Computed values

When a neutral Te interstitial in AgMnInTe3 (space group P1) (36-atom cell) is calculated with r2SCAN, the total magnetization of the cell is 0.000 μ_B and the largest local magnetic moment (spin contribution) is 4.485 μ_B.
We ran LDA on a Sc(Y) center in YPtP (space group No. 187) (1 of 12 replaced) (remark: doubtful: it includes the strain energy of another functional's geometry) and found that its substitution energy E_sub is 0.58 eV.
When the (110) surface of Mg3MoN4 (space group C2/m) (11.2 Å film) is calculated with HISS, the theoretical E_g^dir is 3.154 eV.
We ran r2SCAN on Mg substituting for Sc in ScCu5 (space group F-43m) (25% Mg) and found that its unit-cell parameter a is 6.807 Å, its average distance from the dopant site to its 16 nearest neighbors is 2.849 Å and its lattice volume change on a per-atom basis is -0.325 %.
When Sn2PtS5Se (space group No. 8) is calculated with r²SCAN+D3(BJ), the cell volume per atom is 22.2 Å³/atom.
We ran optB88-vdW on a neutral Si vacancy (site 2 of 6) in SnSi6 (space group C2/m) (42-atom cell, Sn-rich) (remark: doubtful: it includes the strain energy of another functional's geometry) and found that its E_form is 2.61 eV.
We ran HSE06 on Rb2KTeH (space group No. 123) and found that its theoretical largest gap near E_F is 3.210 eV and its theoretical HOMO-LUMO energy gap ΔE_HL is 3.210 eV.
We ran PBEsol on an O(i) (q = 0) center in tantalum(IV) carbide (space group No. 194) (supercell of 36 atoms, under tantalum-rich conditions) and found that its E_form is -0.15 eV.
We ran vdW-DF2 on Zr6Ru2PtSi6 (space group No. 71) (remark: doubtful: it includes the strain energy of another functional's geometry) and found that its enthalpy of formation is -0.65 eV atom⁻¹.
We ran r2SCAN on the (1 1 0) facet of Ti6C3O2 (space group No. 12) (thickness t = 8.7 Å) and found that its work function Φ is 3.19 eV.
We ran r2SCAN on a V(Ga) (q = 0) center (site 5 of 6) in Ga6AlP4As3 (space group No. 44) (vs. pure elements, 28 atoms/cell) and found that its E_form is 4.31 eV.
We ran PBEsol on the (110) surface of Ra2YMoO6 (space group Fm-3m) (8.9 Å film) and found that its surface energy σ is 1.24 J/m2.
When NaLi2Ca6N3Se3 (space group No. 12) is calculated with HSE06 (remark: doubtful: it includes the strain energy of another functional's geometry), the mixing energy relative to LiCa2NSe and NaCa2NSe in the P4/mmm structure is -1.156 meV per atom.
We ran PBEsol on an In(Sn) center in Pb4SnSeTe4 (space group No. 166) (1 of 4 replaced) and found that its substitution energy E_sub is 0.27 eV.
When a neutral Sn vacancy (site 5 of 5) in Sn5C3Ge2 (space group P3m1) (30-atom cell, from the pure elements) is calculated with r2SCAN, the E_form is -0.10 eV.
When an Al(In) (q = 0) center (site 1 of 2) in ordered In0.6Al0.4Sb (space group No. 8) (supercell of 30 atoms) is calculated with evGW0@PBEsol, the theoretical largest gap near E_F is 0.916 eV and the theoretical HOMO-LUMO energy gap ΔE_HL is 0.916 eV.